Calculated properties

RPBE on rescaled r2SCAN geometries gives a freestanding 0.76-nm-diameter nanowire oriented along the [100] direction of HfN (space group Fm-3m) (wire stoichiometry Hf9N9, 18 atoms in the 1D unit cell) a g(E_F), electronic density of states per atom at the Fermi level of 0.454 states/(eV atom).
r2SCAN on PBEsol geometries predicts that random substitution of silicon by antimony in NiSi (space group Pnma) (concentration 24% on the silicon sublattice, 12.0 per 100 sites overall) (remark: a cell changed shape, which a film might not allow) has a g(E_F), electronic density of states per atom at the Fermi level of 0.36 states/(eV atom).
PBEsol predicts that random substitution of rhodium by gallium in Rh (space group Fm-3m) (2.9 defects per 100 lattice sites) has a g(E_F), electronic density of states per atom at the Fermi level of 1.2 states/(eV atom).
RPBE on rescaled r2SCAN geometries gives a freestanding (111) thin film (t = 3.11 nm) of Ir (space group Fm-3m) (14 atomic planes, ordered array of 7.8 F adatoms per nm² on the upper surface) a Fermi-level DOS normalized per conductor atom of 1.09 states/(eV atom).
r2SCAN on PBEsol geometries gives random substitution of tantalum by rhodium in Ta (space group Im-3m) (12.0 defects per 100 lattice sites) a g(E_F), electronic density of states per atom at the Fermi level of 0.85 states/(eV atom).
LDA on PBEsol geometries predicts that randomly placed Al vacancies in PtAl2 (space group Fm-3m) (5.8 per 100 lattice sites, or 9% of the Al sites) (remark: the lattice partly rebuilt itself on relaxing; a cell changed shape, which a film might not allow) has a g(E_F), electronic density of states per atom at the Fermi level of 0.37 states/(eV atom).
LDA on PBEsol geometries gives random substitution of silicon by zinc in TiSi2 (space group Fddd) (concentration 18% on the silicon sublattice, 11.9 per 100 sites overall) a g(E_F), electronic density of states per atom at the Fermi level of 0.59 states/(eV atom).
PBEsol on rescaled r2SCAN geometries predicts that a freestanding (110) thin film (t = 2.94 nm) of MoSi2 (space group I4/mmm) (13 atomic planes, ordered array of 5.6 N adatoms per nm² on the upper surface) has a Fermi-level DOS normalized per conductor atom of 0.167 states/(eV atom).
RPBE on rescaled r2SCAN geometries gives a freestanding (0001) thin film (t = 1.28 nm) of WC (space group P-6m2) (9 atomic layers thick, W-terminated top and bottom, top side covered with 6.8 ordered F adatoms per nm²) a Fermi-level DOS normalized per conductor atom of 0.207 states/(eV atom).
LDA on PBEsol geometries predicts that a-Co50W50 (melt-quenched, ferromagnetic initial moments) (remark: a learned potential made the glass) has a total DOS per atom at the Fermi energy of 1.1 states/(eV atom).
r2SCAN predicts that a freestanding 0.95-nm-diameter nanowire oriented along the [110] direction of Al2Sc (space group Fd-3m) (wire stoichiometry Al14Sc7, 21 atoms in the 1D unit cell) (remark: magnetic here, unlike the bulk, perhaps spuriously; another spin state competes) has a g(E_F), electronic density of states per atom at the Fermi level of 0.533 states/(eV atom).
PBEsol + non-self-consistent spin-orbit coupling on rescaled r2SCAN geometries gives a freestanding (100) thin film (t = 0.43 nm) of W2N (space group I41/amd) (2-atomic-layer-thick film) a g(E_F), electronic density of states per atom at the Fermi level of 0.796 states/(eV atom).
r2SCAN on PBEsol geometries predicts that random substitution of aluminum by niobium in Al (space group Fm-3m) (12.0 defects per 100 lattice sites) has a g(E_F), electronic density of states per atom at the Fermi level of 0.42 states/(eV atom).
r2SCAN gives a freestanding (10-10) thin film (t = 3.05 nm) of TaN (space group P-6m2) (Ta-terminated upper face, dissimilar lower face, 24 atomic layers) a g(E_F), electronic density of states per atom at the Fermi level of 0.157 states/(eV atom).
LDA on PBEsol geometries gives random substitution of silicon by antimony in CoSi2 (space group Fm-3m) (concentration 4% on the silicon sublattice, 2.9 per 100 sites overall) a g(E_F), electronic density of states per atom at the Fermi level of 0.31 states/(eV atom).
PBEsol on rescaled r2SCAN geometries predicts that a freestanding (100) thin film (t = 2.98 nm) of ZrN (space group Fm-3m) (13-atomic-layer-thick film) has a g(E_F), electronic density of states per atom at the Fermi level of 0.316 states/(eV atom).
RPBE on rescaled r2SCAN geometries gives a freestanding (10-10) thin film (t = 1.17 nm) of Ru (space group P63/mmc) (10 atomic planes, Ru termination top and bottom with bulk-truncated d_12 = 0.78 Å, ordered H adsorption on the top side, coverage 8.7 atoms/nm²) (remark: functionals differ widely on its moments) a Fermi-level DOS normalized per conductor atom of 1.14 states/(eV atom).
PBEsol + non-self-consistent spin-orbit coupling on rescaled r2SCAN geometries predicts that a free-standing 1.14 nm thick (001) film of TaP (space group I41md) (8 atomic layers, unlike faces with the top one Ta-terminated, with 9 N atoms/nm² adsorbed in an ordered layer on the top face) has a Fermi-level DOS normalized per conductor atom of 0.402 states/(eV atom).
PBEsol + non-self-consistent spin-orbit coupling on rescaled r2SCAN geometries gives a freestanding 0.83-nm-diameter nanowire oriented along the [100] direction of ZrSi2 (space group Cmcm) (wire stoichiometry Zr4Si8, 12 atoms in the 1D unit cell) (remark: partly reconstructed from the ideal cut) a g(E_F), electronic density of states per atom at the Fermi level of 0.340 states/(eV atom).
r2SCAN on rescaled PBEsol geometries predicts that a freestanding 1.47-nm-diameter nanowire oriented along the [111] direction of CoAl (space group Pm-3m) (wire stoichiometry Al37Co37, 74 atoms in the 1D unit cell) (remark: functionals differ widely on its moments) has a g(E_F), electronic density of states per atom at the Fermi level of 0.291 states/(eV atom).
r2SCAN on rescaled PBEsol geometries predicts that a freestanding 1-nm-diameter nanowire oriented along the [100] direction of Ni (space group Fm-3m) (26 atoms per unit cell) (remark: a lower magnetic state may have been missed) has a g(E_F), electronic density of states per atom at the Fermi level of 0.933 states/(eV atom).
r2SCAN on PBEsol geometries gives random substitution of aluminum by silicon in Al3Sc (space group Pm-3m) (concentration 4% on the aluminum sublattice, 2.9 per 100 sites overall) a g(E_F), electronic density of states per atom at the Fermi level of 0.31 states/(eV atom).
PBEsol on rescaled r2SCAN geometries gives a freestanding (0001) thin film (t = 0.5 nm) of Cu2Al3 (space group P-3m1) (slab of 5 atomic layers cleaved to leave Al 0.95 Å above the underlying Cu plane on each face) a g(E_F), electronic density of states per atom at the Fermi level of 0.460 states/(eV atom).
r2SCAN gives a freestanding 0.79-nm-diameter nanowire oriented along the [010] direction of Ru2Si (space group Pnma) (wire stoichiometry Ru10Si5, 15 atoms in the 1D unit cell) (remark: magnetic here, unlike the bulk, perhaps spuriously; functionals differ widely on its moments) a g(E_F), electronic density of states per atom at the Fermi level of 0.645 states/(eV atom).